Calculated properties

formula, symmetry, case, theory, remark, result
the gas-phase dissociative ionization e⁻ + MoO2H → Mo(O)H⁺ + O + 2 e⁻, -, -, CCSD(T)//ωB97X-D3(BJ), not checked against measurements; some of this molecule's thresholds have a large triples correction, 0 K thermochemical limit for the reaction 14.40 eV
isolated neutral Be–Mg atom pair, -, "lowest electronic state found, relative to the separate atoms", scalar-relativistic ωB97M-V, not checked against measurements, pair potential V(r) at r = 2 Å 1.744 eV; pair potential V(r) at r = 2.2 Å 0.925 eV; pair potential V(r) at r = 2.4 Å 0.468 eV; pair potential V(r) at r = 2.6 Å 0.218 eV
"F-doped amorphous In-Ga-O (one F_O, In:Ga = 1:5)", -, "at an O site originally bonded to Ga at 1.84 Å, Ga at 1.90 Å, Ga at 1.98 Å", r²SCAN, a learned potential made the glass; not checked against measurements; one site in one model, reaction energy ΔE for V_O (charge 0) + ½F2 → filled site (charge +1) with E_F at the conduction band minimum (negative if favourable) -4.44 eV; reaction energy ΔE for V_O (charge +2) + ½F2 → filled site (charge +1) with E_F at the conduction band minimum (negative if favourable) -4.37 eV
clean Si(001)-2x1 with its in-plane lattice constant changed by +1.5%, -, "reaction Te (adatom) + Si (top layer) → Te (top layer) + Si (adatom) (an adatom's exchange into the top layer), 2.44 nm² cell", r2SCAN+rVV10, a bare dimer is flat rather than buckled in some state; on this stretched face a flat dimer may be lower, zero-point energy correction to the reaction energy -0.03 eV
polar dissociation of an isolated Sc(SH)2 molecule to Sc(SH)⁺ and SH⁻ by electron impact, -, -, r2SCAN-D4//ωB97X-D3(BJ), not checked against measurements, 0 K thermochemical limit for the reaction 7.88 eV
intermediate of the gas-phase ligand exchange MoH2Cp2 + AlCl3 → MoH2CpCl + AlCpCl2, -, "singlet, with both the old and the new bonds", ωB97M-V//ωB97X-D3(BJ), not checked against measurements, relative enthalpy at 298 K (vs. separated reactants) 34.7 kJ mol⁻¹
gaseous Ga(CH2Ph)Cl2, -, name: (benzyl)dichlorogallium, ωB97M-V without VV10//ωB97X-D3(BJ), -, molecular dipole moment 2.81 D
amorphous In-Ga-Zn-O (In:Ga:Zn = 1:1:4), -, "Zn atom (bonded to 4 O; 3.64 Å from the defect) at interstitial H (charge -1; as a hydroxyl; nearest metals Ga at 2.5 Å, Zn at 2.7 Å, In at 2.8 Å, Ga at 3.4 Å and Zn at 3.6 Å)", r²SCAN, "not checked against measurements; a learned potential made the glass; metals trap two of the electrons, and in HSE06 such forms are almost never as stable as charge +1; includes a lasting rearrangement of the glass; without the cell's charged background, about 0.2 eV higher per unit of positive charge; with the core hole its sign may differ", "initial-state Zn 1s core-level binding energy shift relative to the Zn average in the defect-free film -0.25 eV; Zn 1s binding energy shift without final-state effects, relative to the same atom in the absence of the defect 0.17 eV"
non-crystalline Al2O3 with 7.2 surface OH groups per square nanometer, -, "MoCl5 adsorbed on a full inhibitor layer of phenol (bound by phenol + OH* → C6H5O* + H2O; 3.6 per nm²), less one molecule per cell,, 1.11 nm² cell", transition-state theory on optB88-vdW//r2SCAN+rVV10, not checked against measurements; one patch of a glass that a learned potential made; the slab has a lower form; with estimated vibrations, activation energy for molecular desorption from the Arrhenius equation at 400 °C 1.42 eV; log10 of the molecular desorption rate constant in s⁻¹ at 250 °C 3.9; log10 of the molecular desorption rate constant in s⁻¹ at 400 °C 7.0; log10 of the molecular desorption rate constant in s⁻¹ at 550 °C 8.9
F2 adsorbed on bare Co(0001), -, "coverage 1.19 per nm², reacted: split into 2 × F (on Co), 1 F-F bond opened", r2SCAN+rVV10, -, net Bader charge on the adsorbate's original atoms -1.42 e; work function shift upon adsorption 0.23 eV; absolute value of the Hirshfeld magnetic moment on the adsorbate 0.22 Bohr magnetons
alpha-quartz SiO2, -, "complex formed by Mg substituting for Si and C substituting for Si, charge -1, spin 1/2, about C1 symmetry, nucleus: Mg with 4 O at 1.87 to 2.00 Å, part of the defect, 3.67 Å from the atom with the most spin", HSE06, -, magnesium-25 quadrupole coupling constant eQV_zz/h 12.6 MHz; asymmetry parameter η 0.16; local spin population from Voronoi analysis 0.000 electrons
Cu, "Fm-3m, No. 225", "Zr_Cu-N_i pair, 108-site supercell", RPBE on rescaled r2SCAN geometries, not checked against measurements, binding energy of the lowest-energy configuration found (positive = attractive) 1.177 eV
reaction CuCl* → Cu* + Cl* on Al-terminated θ-CuAl2(001) precovered with 2.7 Al per nm², -, 1.46 nm² cell, RPBE//rev-vdW-DF2, the surface itself rearranges; an adsorbed state may be short-lived; the saddle has no imaginary mode on a rigid slab, energy barrier for the surface reaction from the adsorbed initial state 0.01 eV
aqueous reaction HF + H4O7Si4 (SMILES O[Si]12O[SiH]3O[SiH](O[SiH](O3)O1)O2) → H3FO6Si4 (SMILES F[Si]12O[SiH]3O[SiH](O[SiH](O3)O1)O2) + H2O, -, "undissociated molecules at 1 mol/L in pure water, no explicit solvent", LC-ωPBE-D3(BJ)/SMD//B3LYP-D4, checked against only a few measurements; the continuum hydrates HF too weakly, reaction Gibbs energy Δ_rG at 25 °C -15.6 kJ mol⁻¹
one Ga atom on free-standing monolayer h-BN with a four-atom hole (one B and its three neighbours), -, -, RPBE on r2SCAN+rVV10 geometries, not checked against measurements; the top is a crossing of two electronic states, trans-sheet penetration energy barrier measured from the as-landed position 2.89 eV
Si, "Fd-3m, No. 227", "Si PKA, bonded to 4 Si, 144-atom cell at 0 K, kicked along [1 0.47 0.85], 16° from pointing at a bonded neighbour, on a line that passes 0.7 Å from the Si atom 2.3 Å ahead", r2SCAN molecular dynamics, "not checked against measurements; may be too low, as the damage wasn't relaxed; from the kinematics of one head-on collision with a free atom", minimum hydrogen ion kinetic energy to reach the recoil threshold for any stable defect 102 eV; minimum helium ion kinetic energy to reach the recoil threshold for any stable defect 31.4 eV; minimum boron ion kinetic energy to reach the recoil threshold for any stable defect 17.1 eV; minimum fluorine ion kinetic energy to reach the recoil threshold for any stable defect 14.2 eV; minimum argon ion kinetic energy to reach the recoil threshold for any stable defect 14.1 eV; minimum arsenic ion kinetic energy to reach the recoil threshold for any stable defect 17.3 eV
"disordered RuO2 layer on Ru(0001), with 3.8 OH per nm² (a model of ruthenium's native oxide)", -, "MoCl5 adsorbed on a full inhibitor layer of acetic acid (bound by AcOH + OH* → C2H3O2* + H2O; 3.8 per nm²), less one molecule per cell,, 1.57 nm² cell", r2SCAN+rVV10, not checked against measurements; one patch of a glass that a learned potential made; the reference layer relaxed to a lower form, "molecular E_ads, negative for exothermic adsorption -1.98 eV"
GeI4 in solid form, -, "molecular crystal, space group Pa-3, 8 formula units per primitive cell, hypothetical packing copied from the Si analogue", r2SCAN+rVV10//rev-vdW-DF2, the same calculation in rev-vdW-DF2 missed its lab check on differences between like compounds; melting and decomposition are ignored; the crystal's vibrations may need more k-points, "log10 VP (Pa, 25 °C) 0.0; log10 VP (Pa, 75 °C) 2.0; log10 VP (Pa, 125 °C) 3.4; log10 VP (Pa, 175 °C) 4.4; temperature for a sublimation pressure of 1 Torr 354 K"
ZrSiO4, I41/amd, "vacancy of Zr, charge -3, spin 1/2, about Cs symmetry, nucleus: Si with 4 O at 1.60 to 1.69 Å, 1.69 Å from the atom with the most spin", PBEsol on HSE06 geometries, this charge is never the stable one; the state is in doubt; the isotropic part lacks core polarization, A_iso(²⁹Si) 26.9 MHz; anisotropic part b of the silicon-29 hyperfine interaction (where A∥ = a + 2b) -0.63 MHz
amorphous In-Ga-Zn-O (In:Ga:Zn = 10:1:1), -, "Zn atom (neighbours O at 2.05, 2.11, 2.12, 2.17 and 2.23 Å; H at 1.82 Å; nearest metal In at 2.89 Å; 1.82 Å from the defect) at interstitial H (charge -1; as H on metal; nearest metals Zn at 1.8 Å, In at 2.0 Å, In at 2.1 Å, Zn at 3.2 Å and In at 3.3 Å)", HSE06 ΔSCF on r2SCAN geometries, "not checked against measurements; a learned potential made the glass; usually not the lowest form at this charge; without the cell's charged background, about 0.2 eV higher per unit of positive charge", zinc 2p core-level binding energy minus its mean value in the film without defects 0.00 eV
isolated neutral As–W atom pair, -, "lowest electronic state found, head-on collision, by centre-of-mass energy", scalar-relativistic MP2, "not checked against measurements; lacks spin-orbit coupling, which matters here", classical turning point at 1 eV 1.771 Å; classical turning point at 3 eV 1.710 Å; classical turning point at 10 eV 1.582 Å; classical turning point at 30 eV 1.396 Å
an isolated pair of neutral Ti and In atoms, -, "lowest electronic state found, head-on collision, by centre-of-mass energy", scalar-relativistic r2SCAN, not checked against measurements; r2SCAN's free Ti atom has a configuration that isn't the lowest in CCSD(T), classical turning point at 1 eV 2.064 Å; classical turning point at 3 eV 1.928 Å; classical turning point at 10 eV 1.681 Å; classical turning point at 30 eV 1.405 Å; classical turning point at 100 eV 1.100 Å
one Au atom on free-standing graphene with a trivacancy, -, -, RPBE on r2SCAN+rVV10 geometries, the same calculation in r2SCAN+rVV10 missed its lab check, "binding strength at the deepest site, measured from the isolated atom (positive if bound) 3.01 eV; ΔE at the most stable site, relative to an adatom on the defect-free sheet -3.22 eV"
β-Ga2O3, "C2/m, No. 12", "Sb substituting for Ga, charge 0, on the Ga site with 6 O at 1.94 to 2.07 Å", r²SCAN, -, mean QTAIM charge q(O) of 3 atoms 2.1 Å from the centre of the defect -1.31 e; Bader charge on a single O atom at 2.2 Å from the defect centre -1.31 e; mean QTAIM charge q(O) of 2 atoms 2.4 Å from the centre of the defect -1.30 e; mean QTAIM charge q(Ga) of 2 atoms 3.1 Å from the centre of the defect 2.00 e; mean QTAIM charge q(Ga) of 2 atoms 3.2 Å from the centre of the defect 1.99 e; mean QTAIM charge q(O) of 2 atoms 3.3 Å from the centre of the defect -1.30 e